DFT results

crystal, system, theory, remark, result
wurtzite GaN doped with 16.7% Lu on the cation sites, "(0001) film at -2% biaxial strain, one quasi-random Ga40Lu8N48 cell, single domain", LDA, not checked against measurements, elastic modulus C11 327 GPa; elastic modulus C12 160 GPa; elastic modulus C13 128 GPa; elastic modulus C33 341 GPa; elastic modulus C44 71 GPa
Sr-substituted polar orthorhombic HfO2 with Sr on 3.12% of cation sites and 1.56% of the O sites vacant to compensate it, "(111) film at -3% biaxial strain, one quasi-random Hf31SrO63 cell, single domain, axis 1 the long one and 3 along the polarization as counted from fluorite", r²SCAN, not checked against measurements, elastic modulus C11 434 GPa; elastic modulus C22 405 GPa; elastic modulus C33 392 GPa; elastic modulus C23 135 GPa; elastic modulus C13 139 GPa; elastic modulus C12 177 GPa
wurtzite AlN with Y on 4.17% of the cation sites, "stress-free, one quasi-random Al46Y2N48 cell, single domain", r²SCAN, not checked against measurements, elastic modulus C11 380 GPa; elastic modulus C12 137 GPa; elastic modulus C13 110 GPa; elastic modulus C33 355 GPa; elastic modulus C44 114 GPa
Al-substituted polar orthorhombic Hf0.5Zr0.5O2 with Al on 6.25% of cation sites and 1.56% of the O sites vacant to compensate it, "(111) film at -1% biaxial strain, one quasi-random Hf15Zr15Al2O63 cell, single domain, axis 1 the long one and 3 along the polarization as counted from fluorite", GGA-PBEsol, not checked against measurements, elastic modulus C11 348 GPa; elastic modulus C22 388 GPa; elastic modulus C33 387 GPa; elastic modulus C23 133 GPa; elastic modulus C13 113 GPa; elastic modulus C12 140 GPa
wurtzite-type AlN with magnesium substituted on 16.7% and hafnium on 16.7% of the cation sites, "(0001) film at -1% biaxial strain, one quasi-random Al32Mg8Hf8N48 cell, single domain", r²SCAN+rVV10, not checked against measurements, elastic modulus C11 323 GPa; elastic modulus C12 148 GPa; elastic modulus C13 123 GPa; elastic modulus C33 258 GPa; elastic modulus C44 94 GPa
wurtzite-type Al0.75Sc0.25N containing 4.17 at.% substitutional arsenic on an anion basis, "stress-free, one quasi-random Al36Sc12N46As2 cell, single domain", r²SCAN+rVV10, not checked against measurements, elastic modulus C11 316 GPa; elastic modulus C12 144 GPa; elastic modulus C13 117 GPa; elastic modulus C33 266 GPa; elastic modulus C44 97 GPa
wurtzite AlN with Gd on 33.3% of the cation sites, "(0001) film at 0% biaxial strain, one quasi-random Al32Gd16N48 cell, single domain", r²SCAN, not checked against measurements, elastic modulus C11 245 GPa; elastic modulus C12 124 GPa; elastic modulus C13 116 GPa; elastic modulus C33 238 GPa; elastic modulus C44 68 GPa
Lu-substituted polar orthorhombic Hf0.5Zr0.5O2 with Lu on 6.25% of cation sites and 1.56% of the O sites vacant to compensate it, "stress-free, one quasi-random Hf15Zr15Lu2O63 cell, single domain, axis 1 the long one and 3 along the polarization as counted from fluorite", GGA-PBEsol, not checked against measurements, elastic modulus C11 364 GPa; elastic modulus C22 374 GPa; elastic modulus C33 371 GPa; elastic modulus C23 127 GPa; elastic modulus C13 117 GPa; elastic modulus C12 148 GPa